DFT results

Crystal; Space group; Case; Functional; Result
Y₃CuSnSe₇; P6₃; -; AMSET without the carriers' screening of phonons (r2SCAN's bands fitted to HSE06's, with spin-orbit coupling); "mobility of electrons at 900 K by AMSET 7 cm²/(V s); peak power factor with electrons at 900 K by AMSET 6.4 μW/(cm K²); Seebeck coefficient with 10¹⁹ electrons per cm³ at 900 K by AMSET -434 μV/K; peak figure of merit with electrons at 900 K for an assumed lattice 0.47; mobility of electrons at 900 K by AMSET along the second-best axis 3 cm²/(V s); rate at which polar phonons scatter electrons in the pure crystal at 900 K 309.3 per ps"
LaGaOSe₂; Pca2₁; -; AMSET without the carriers' screening of phonons (r2SCAN's bands fitted to HSE06's, with spin-orbit coupling); "mobility of electrons at 900 K by AMSET 1 cm²/(V s); peak power factor with electrons at 900 K by AMSET 1.8 μW/(cm K²); Seebeck coefficient with 10¹⁹ electrons per cm³ at 900 K by AMSET -440 μV/K; peak figure of merit with electrons at 900 K for an assumed lattice 0.14; mobility of electrons at 900 K by AMSET along the second-best axis 2 cm²/(V s); rate at which polar phonons scatter electrons in the pure crystal at 900 K 668.1 per ps"
BaCuCl₃; P2₁/c; -; AMSET without the carriers' screening of phonons (r2SCAN's bands fitted to HSE06's, with spin-orbit coupling); "mobility of electrons at 900 K by AMSET 1 cm²/(V s); peak power factor with electrons at 900 K by AMSET 0.5 μW/(cm K²); Seebeck coefficient with 10¹⁹ electrons per cm³ at 900 K by AMSET -378 μV/K; peak figure of merit with electrons at 900 K for an assumed lattice 0.04; mobility of electrons at 900 K by AMSET along the second-best axis 1 cm²/(V s); rate at which polar phonons scatter electrons in the pure crystal at 900 K 1288.1 per ps"
Zn₂TaN₃; Cmc2₁; temperature: 900, carriers: electrons, doping: 19; AMSET, without screening, in r2SCAN with spin-orbit coupling; "mobility of electrons at 900 K by AMSET 6 cm²/(V s); Seebeck coefficient with 10¹⁹ electrons per cm³ at 900 K by AMSET -427 μV/K; peak power factor with electrons at 900 K by AMSET 7.2 μW/(cm K²)"
SrLaO₂Br; Cmcm; -; AMSET without the carriers' screening of phonons (r2SCAN's bands fitted to HSE06's, with spin-orbit coupling); "mobility of electrons at 900 K by AMSET 3 cm²/(V s); peak power factor with electrons at 900 K by AMSET 2.0 μW/(cm K²); Seebeck coefficient with 10¹⁹ electrons per cm³ at 900 K by AMSET -396 μV/K; peak figure of merit with electrons at 900 K for an assumed lattice 0.16; mobility of electrons at 900 K by AMSET along the second-best axis 4 cm²/(V s); rate at which polar phonons scatter electrons in the pure crystal at 900 K 1206.2 per ps"
Ac₃InS₆; Cmc2₁; -; AMSET without the carriers' screening of phonons (r2SCAN's bands fitted to HSE06's, with spin-orbit coupling); "mobility of electrons at 900 K by AMSET 1 cm²/(V s); peak power factor with electrons at 900 K by AMSET 2.5 μW/(cm K²); Seebeck coefficient with 10¹⁹ electrons per cm³ at 900 K by AMSET -518 μV/K; peak figure of merit with electrons at 900 K for an assumed lattice 0.21; mobility of electrons at 900 K by AMSET along the second-best axis 1 cm²/(V s); rate at which polar phonons scatter electrons in the pure crystal at 900 K 781.3 per ps"
In₂AlP₃; I4̄m2; -; AMSET without the carriers' screening of phonons (r2SCAN's bands fitted to HSE06's, with spin-orbit coupling); "mobility of electrons at 900 K by AMSET 90 cm²/(V s); peak power factor with electrons at 900 K by AMSET 42.5 μW/(cm K²); Seebeck coefficient with 10¹⁹ electrons per cm³ at 900 K by AMSET -341 μV/K; peak figure of merit with electrons at 900 K for an assumed lattice 1.07; mobility of electrons at 900 K by AMSET along the second-best axis 108 cm²/(V s); rate at which polar phonons scatter electrons in the pure crystal at 900 K 62.2 per ps"
Cu₂ZnGeTeS₃; P1; temperature: 900, bands: hse06, carriers: electrons, doping: 19; AMSET without the carriers' screening of phonons (r2SCAN's bands fitted to HSE06's, with spin-orbit coupling); "mobility of electrons at 900 K by AMSET 44 cm²/(V s); mobility of electrons at 900 K by AMSET along the second-best axis 42 cm²/(V s); share of polar phonons in the pure crystal's scattering of electrons at 900 K 82 %; rate at which polar phonons scatter electrons in the pure crystal at 900 K 73.4 per ps; mobility with 10¹⁹ electrons per cm³ at 900 K by AMSET 35 cm²/(V s); conductivity with 10¹⁹ electrons per cm³ at 900 K by AMSET 55 S/cm"
Ba₃ZnO₄; R3̄c; -; AMSET without the carriers' screening of phonons (r2SCAN's bands fitted to HSE06's, with spin-orbit coupling); "mobility of electrons at 900 K by AMSET 2 cm²/(V s); peak power factor with electrons at 900 K by AMSET 3.4 μW/(cm K²); Seebeck coefficient with 10¹⁹ electrons per cm³ at 900 K by AMSET -469 μV/K; peak figure of merit with electrons at 900 K for an assumed lattice 0.26; mobility of electrons at 900 K by AMSET along the second-best axis 2 cm²/(V s); rate at which polar phonons scatter electrons in the pure crystal at 900 K 880.2 per ps"
α-silver orthovanadate; -; -; AMSET without the carriers' screening of phonons (r2SCAN's bands fitted to HSE06's, with spin-orbit coupling); "mobility of electrons at 900 K by AMSET 2 cm²/(V s); peak power factor with electrons at 900 K by AMSET 5.0 μW/(cm K²); Seebeck coefficient with 10¹⁹ electrons per cm³ at 900 K by AMSET -511 μV/K; peak figure of merit with electrons at 900 K for an assumed lattice 0.37; mobility of electrons at 900 K by AMSET along the second-best axis 2 cm²/(V s); rate at which polar phonons scatter electrons in the pure crystal at 900 K 563.4 per ps"
calcium indate (CaIn₂O₄); Fd3̄m; -; AMSET without the carriers' screening of phonons (r2SCAN's bands fitted to HSE06's, with spin-orbit coupling); "mobility of electrons at 900 K by AMSET 15 cm²/(V s); peak power factor with electrons at 900 K by AMSET 2.8 μW/(cm K²); Seebeck coefficient with 10¹⁹ electrons per cm³ at 900 K by AMSET -279 μV/K; peak figure of merit with electrons at 900 K for an assumed lattice 0.20; mobility of electrons at 900 K by AMSET along the second-best axis 15 cm²/(V s); rate at which polar phonons scatter electrons in the pure crystal at 900 K 328.7 per ps"
BeSnP₂; I4̄2d; -; AMSET without the carriers' screening of phonons (r2SCAN's bands fitted to HSE06's, with spin-orbit coupling); "mobility of electrons at 900 K by AMSET 62 cm²/(V s); peak power factor with electrons at 900 K by AMSET 64.3 μW/(cm K²); Seebeck coefficient with 10¹⁹ electrons per cm³ at 900 K by AMSET -425 μV/K; peak figure of merit with electrons at 900 K for an assumed lattice 1.51; mobility of electrons at 900 K by AMSET along the second-best axis 87 cm²/(V s); rate at which polar phonons scatter electrons in the pure crystal at 900 K 58.8 per ps"